{"compound": "gallium antimonate", "space_group": "No. 12", "method": "GGA-PBEsol", "remark": "doubtful", "harmonic mean of the directional hole effective masses [mₑ]": 5.367}
{"compound": "MgZrO3", "space_group": "P4mm", "system": "on the lattice of MgTiO3", "method": "vdW-DF2", "remark": "doubtful", "harmonic mean of the directional hole effective masses [mₑ]": 1.553}
{"compound": "F5 Lu1 Sr1", "space_group": "No. 71", "system": "in the unit cell of SrScF5", "method": "r²SCAN", "remark": "doubtful", "harmonic mean of the directional hole effective masses [mₑ]": 3.712}
{"compound": "thallium hexachlorostannate", "space_group": "No. 225", "system": "(001) biaxial strain, ε = +1.5%", "method": "WC", "remark": "doubtful", "harmonic mean of the directional hole effective masses [mₑ]": 1.453}
{"compound": "Te2SeSO8", "space_group": "Cm", "method": "r²SCAN", "harmonic mean of the directional hole effective masses [mₑ]": 3.488}
{"compound": "Cu1 Ga1 O3 S1 Sr2", "space_group": "No. 129", "method": "r²SCAN", "harmonic mean of the directional hole effective masses [mₑ]": 1.051}
{"compound": "Au2ZnSiSe4", "space_group": "Pmn21", "system": "-1% uniaxial strain along [001]", "method": "r²SCAN", "remark": "doubtful", "harmonic mean of the directional hole effective masses [mₑ]": 0.647}
{"compound": "N6 Sb4 Se1", "space_group": "No. 58", "method": "GGA-PBEsol", "remark": "doubtful: the gap is so narrow that the bands may be inverted", "harmonic mean of the directional hole effective masses [mₑ]": 1.688}
{"compound": "Al2 Ge1 S1", "space_group": "No. 122", "method": "optB88-vdW", "harmonic mean of the directional hole effective masses [mₑ]": 0.564}
{"compound": "C6H9TlF3NO", "space_group": "No. 14", "method": "rVV10", "remark": "doubtful", "harmonic mean of the directional hole effective masses [mₑ]": 6.095}
{"compound": "B1 Ga4 P5", "space_group": "No. 119", "method": "SCAN+rVV10", "harmonic mean of the directional hole effective masses [mₑ]": 0.238}
{"compound": "Cu2 H1 P1 S4", "space_group": "No. 1", "method": "DFT-LDA", "remark": "doubtful", "harmonic mean of the directional hole effective masses [mₑ]": 0.541}
{"compound": "C19H14F6N2", "space_group": "No. 2", "system": "P = 0.5 GPa", "method": "r2SCAN+rVV10", "remark": "doubtful", "harmonic mean of the directional hole effective masses [mₑ]": 4.132}
{"compound": "2H-BaNiO3", "space_group": "P63/mmc", "system": "-2% biaxial strain in the (0001) plane", "method": "r²SCAN", "harmonic mean of the directional hole effective masses [mₑ]": 1.802, "average in-plane stress (tensile positive) [GPa]": -5.058}
{"compound": "Ag2 Hf1 S2 Se1", "space_group": "No. 12", "method": "r²SCAN", "remark": "doubtful", "harmonic mean of the directional hole effective masses [mₑ]": 0.609}
{"compound": "In2Ga3P5", "space_group": "Cm", "system": "+2.4% uniaxial strain along [010]", "method": "GGA-PBEsol", "harmonic mean of the directional hole effective masses [mₑ]": 0.181, "E(ε) − E(0) [meV atom⁻¹]": 4.152, "uniaxial stress (tension positive) [GPa]": 2.542}
{"compound": "As6 Ga1 In4 Sc1", "space_group": "No. 25", "method": "rSCAN", "harmonic mean of the directional hole effective masses [mₑ]": 0.255}
{"compound": "C6H4BrNO2", "space_group": "No. 1", "system": "P = 2 GPa", "method": "GLLB-SC", "remark": "doubtful", "harmonic mean of the directional hole effective masses [mₑ]": 2.330}
{"compound": "Cl4 Cu2 Mn1", "space_group": "No. 82", "method": "SCAN", "harmonic mean of the directional hole effective masses [mₑ]": 1.985, "max. atomic spin moment m_s [μ_B]": 4.347}
{"compound": "trifluorophosphine", "space_group": "No. 40", "system": "+1.5% equibiaxial strain in (100), other strain components zero", "method": "rev-vdW-DF2", "remark": "doubtful", "harmonic mean of the directional hole effective masses [mₑ]": 6.574}
{"compound": "magnesium aluminum oxide spinel", "space_group": "No. 227", "system": "(110) biaxial strain, ε = -0.5%", "method": "GGA-PBEsol", "remark": "doubtful", "harmonic mean of the directional hole effective masses [mₑ]": 2.313}
{"compound": "Hg1 Mg5 S4 Se2", "space_group": "No. 156", "system": "(11-20) biaxial strain, ε = -3%", "method": "r²SCAN", "harmonic mean of the directional hole effective masses [mₑ]": 0.547, "median optical transition energy E_med [eV]": 6.851, "E(ε) − E(0) [meV atom⁻¹]": 9.821, "average in-plane stress (tensile positive) [GPa]": -1.996}
{"compound": "F4 Mn1 Zn1", "space_group": "No. 2", "method": "GGA-PBEsol", "remark": "not the ground state; doubtful", "harmonic mean of the directional hole effective masses [mₑ]": 3.787}
{"compound": "Cd5 Mg1 Te7 Zn1", "space_group": "No. 160", "system": "uniaxially strained by +2% along [11-20]", "method": "GGA-PBEsol", "harmonic mean of the directional hole effective masses [mₑ]": 0.204, "E(ε) − E(0) [meV atom⁻¹]": 1.546, "uniaxial stress (tension positive) [GPa]": 0.787}